crystal, space group, system, theory, remark, result
ScKSe2, R3m, "(11-20) surface plane, 17.7 Å slab", HSE06, -, surface formation energy 0.48 J/m^2
Ca4Ir, I41/amd, "(001) surface, 4.0 Å film", vdW-DF, -, electronic density of states near the Fermi level (within about 0.4 eV) 0.572 states/eV per atom
antiperovskite tetramanganese nitride, -, "Ag_Mn defect (12-fold site), 1 of 32 replaced", HSE06, -, electronic density of states near the Fermi level (within about 0.4 eV) 0.445 states/eV per atom; spin polarization near the Fermi level -82.11 %; total magnetic moment per cell 119.4 Bohr magnetons; largest on-site spin moment 4.255 Bohr magnetons
NbRb2Cl6, Fm-3m, "Br_Cl defect, 1 of 24 replaced", PET-OMat-S (machine-learned potential), -, ΔE_sub 0.55 eV
Pt4Fe, R-3m, -, PBEsol, -, electronic density of states near the Fermi level (within about 0.2 eV) 1.110 states/eV per atom; spin polarization near the Fermi level 0.17 %; largest on-site spin moment 2.944 Bohr magnetons
SnSSe, C2, "neutral Sn_Se defect, 36-atom cell, chemical potentials of the pure elements", PET-OMAD-S+D3(BJ) (machine-learned potential), doubtful: it relaxed to a cell whose proportions differ from the given one's by over 8%, E_form 0.54 eV
AgPtZrMg, F-43m, -, LDA, doubtful: it includes the strain energy of another functional's geometry, E_form -0.60 eV per atom
thiodithiazyl dichloride, -, 2D sheet, r2SCAN, -, length of lattice vector a 5.490 angstrom; unit-cell edge length b 6.460 angstrom; height difference Δz between the highest and lowest atoms 2.749 angstrom
BiPtRaO6, P312, -, PBEsol, -, electronic density of states near the Fermi level (within about 0.4 eV) 0.623 states/eV per atom
ordered Cs0.75K0.25Cl, Cmmm, "neutral Vac_Cs defect (site 1 of 2), 32-atom cell, chemical potentials of the pure elements", r2SCAN, -, E_form 5.49 eV
Al2In2NP3, P3m1, "(11-20) surface plane, 9.6 Å slab", HSE12s, -, calculated VBM–CBM gap 1.54 eV
ordered CaCu4Sb1.5As0.5, Amm2, -, r2SCAN, -, electronic density of states near the Fermi level (within about 0.4 eV) 0.240 states/eV per atom; ΔH_mix relative to CaCu4Sb2 (P42/mnm) and CaCu4As2 (P42/mnm) 6.176 meV/atom